Simulation summary

When tetragonal InGaAl2N4 (I-42m) (+1.2% biaxial strain in the (001) plane) is calculated with r2SCAN, the cell volume per atom is 11.9 Å^3/atom.